| crystal | system | method | remark | result |
|---|---|---|---|---|
| bare W(110) surface | reaction ethanedithiol → C2H5S2* + H* (ethanedithiol = 1,2-ethanedithiol), 1.13 nm² cell, gas at 10 Pa | transition-state theory on optB88-vdW//r2SCAN+rVV10 | r2SCAN+rVV10 missed its lab check on sticking probabilities; an upper limit; no saddle was found | common logarithm of the net per-site reaction rate in s⁻¹ at 150 °C, competition from other reactions ignored 4.4; common logarithm of the net per-site reaction rate in s⁻¹ at 250 °C, competition from other reactions ignored 4.4; common logarithm of the net per-site reaction rate in s⁻¹ at 350 °C, competition from other reactions ignored 4.3; common logarithm of the net per-site reaction rate in s⁻¹ at 450 °C, competition from other reactions ignored 4.3 |
| model SiOCH: methylated a-SiO<sub>2</sub>, 2.8 Si-CH<sub>3</sub> nm⁻², 1.4 OH nm⁻² | reaction OH* + aniline → NHPh* + H2O, 1.45 nm² cell, gas at 10 Pa | transition-state theory on optB88-vdW//r2SCAN+rVV10 | r2SCAN+rVV10 missed its lab check on sticking probabilities; one patch of a glass that a learned potential made; the slab may have a lower form; with estimated vibrations | common logarithm of the net per-site reaction rate in s⁻¹ at 150 °C, competition from other reactions ignored -9.5; common logarithm of the net per-site reaction rate in s⁻¹ at 250 °C, competition from other reactions ignored -8.0; common logarithm of the net per-site reaction rate in s⁻¹ at 350 °C, competition from other reactions ignored -6.9; common logarithm of the net per-site reaction rate in s⁻¹ at 450 °C, competition from other reactions ignored -6.2 |
| a-Si<sub>3</sub>N<sub>4</sub> with 4.3 NH<sub>2</sub>/nm² and 4.3 NH/nm² | reaction N-H* + Ru(cymene)(chd) → N-Ru(chd)(cymene·H)* (Ru(cymene)(chd) = (1,3-cyclohexadiene)(p-cymene)ruthenium), 1.16 nm² cell, gas at 10 Pa | transition-state theory on HSE06-D3(BJ)//r2SCAN+rVV10 | r2SCAN+rVV10 missed its lab check on sticking probabilities; a lower path may exist; crowded by its periodic images; its edge-sharing tetrahedra may be unusually reactive; one patch of a glass that a learned potential made; the product can fall back, so it assumes a further step that takes 1 s; the saddle may be that of another motion; the slab has a lower form; with estimated vibrations | common logarithm of the net per-site reaction rate in s⁻¹ at 150 °C, competition from other reactions ignored -19.4; common logarithm of the net per-site reaction rate in s⁻¹ at 250 °C, competition from other reactions ignored -18.5; common logarithm of the net per-site reaction rate in s⁻¹ at 350 °C, competition from other reactions ignored -17.9; common logarithm of the net per-site reaction rate in s⁻¹ at 450 °C, competition from other reactions ignored -17.5 |
| amorphous Al<sub>2</sub>O<sub>3</sub> with 7.2×10¹⁴ OH/cm² | reaction O-H* + MoCl5 → O-MoCl4* + HCl at a full inhibitor layer of hexanethiol (bound by HexSH + OH* → C6H13S* + H2O; 4.5 per nm²), 1.11 nm² cell, gas at 10 Pa | transition-state theory on rev-vdW-DF2//r2SCAN+rVV10 | not checked against measurements; from a constrained structure, not a true saddle; one patch of a glass that a learned potential made; the slab has a lower form; with estimated vibrations | common logarithm of the net per-site reaction rate in s⁻¹ at 250 °C, competition from other reactions ignored -19.7; common logarithm of the net per-site reaction rate in s⁻¹ at 400 °C, competition from other reactions ignored -15.8; common logarithm of the net per-site reaction rate in s⁻¹ at 550 °C, competition from other reactions ignored -13.4 |